Simulation summary

Formula	Symmetry	Method	Result
C₁₆H₂₈N₆O₁₆U₂	P1̄	r2SCAN+rVV10	net magnetization 0.00 μ_B/atom
CaCeAg2Cl8	P2/m	r2SCAN+SOC	VB spin splitting 0.00 meV; linear-in-k valence-band spin-splitting parameter 0.00 eV Å; spin-orbit-induced spin splitting in the conduction band 0.00 meV; spin-splitting strength α in the conduction band 0.00 eV Å
LaSbS₂Br₂	P2₁/c	r2SCAN+rVV10	single-crystal elastic constant C11 62.3 GPa; single-crystal elastic constant C12 27.8 GPa; single-crystal elastic constant C13 18.8 GPa; single-crystal elastic constant C22 49.8 GPa; single-crystal elastic constant C23 12.5 GPa; single-crystal elastic constant C33 29.0 GPa
Pd-Al compound Pd₅Al	P6̄2m	DFT (r2SCAN)	average imaginary part of the interband relative permittivity (800–2500 nm) 47
potassium bismuth plutonium selenide K₃Bi₂PuSe₆	C2/m	r2SCAN+rVV10	net magnetization 0.42 μ_B/atom
RhCu5Au4	P4/mmm	DFT (r2SCAN)	single-crystal elastic constant C11 205 GPa; single-crystal elastic constant C12 145 GPa; single-crystal elastic constant C13 158 GPa; single-crystal elastic constant C33 174 GPa; single-crystal elastic constant C44 73.5 GPa; single-crystal elastic constant C66 50.0 GPa
magnesium gold antimonide MgAu₅Sb	P4/mmm	hybrid DFT (HSE06)	calculated bandgap 0.00 eV
rubidium lithium gallium fluoride Rb₂LiGa₃F₁₂	R3̄m	r2SCAN shifted to the HSE06 gap	n⊥c (λ = 589 nm) 1.42; refractive index nc at 589 nm 1.43